At the ωB97X-D3(BJ) level, gaseous Zr(NHMe)(OMe)3⁻ (doublet, anion of: trimethoxo(methylamido)zirconium) (remark: the ion is at best metastable) shows a widest angle at zirconium between two Zr–O bonds of 162 degrees.

According to ωB97X-D3(BJ), gaseous Zr(OMe)4(CO)⁺ (doublet, cation of: carbonyltetramethoxozirconium) has a widest angle at zirconium between two Zr–O bonds of 121 degrees.